DFT results

We ran r2SCAN ΔSCF on r2SCAN+rVV10 geometries on a surface Ru atom (bonded to H and 9 Ru, and to C of the adsorbate; level with the adsorbate-free surface's top heavy atom) beside reacted 3-hexyne (turned into C6H11 (with H from the slab, on H and Ru)) on (0001) surface of ruthenium with every fcc hollow occupied by one hydrogen atom (coverage 0.99 per nm²) (remark: its lab check passed, but had no case like this; other products may be lower) and found that its Ru 3d5/2 binding energy (referenced to the Fermi level, calibrated to one measured line) is 279.78 eV, its Ru 3d5/2 relative binding energy (substrate line set to zero) is -0.21 eV, its initial-state term of ΔE_B(Ru 3d5/2) relative to the substrate line is -0.21 eV and its final-state (screening) contribution to the Ru 3d5/2 binding energy shift from the substrate line is 0.00 eV.